First-principles data

Ni3Sc2Zn(10-10) surface (P6_3/mmc, #194), 12.9 Å thick film
functional: MGGAC
D(E) averaged from about 0.2 eV below to about 0.2 eV above EF: 0.661 states/eV per atom

imiterite (Ag2HgS2), (100)-oriented surface, 11.6 Å thick film
functional: HSE06 hybrid DFT
E_vac − E_CBM: 4.47 eV

La3Co2Sn7 (P2/m), Pt substituting for Co, 1 in 4
functional: SevenNet-l3i5 (machine-learned potential)
substitution energy E_sub: -1.04 eV

Ag2Al3Cu2 (P1, #1)
functional: r2SCAN+SOC
volume: 14.6 Å3/atom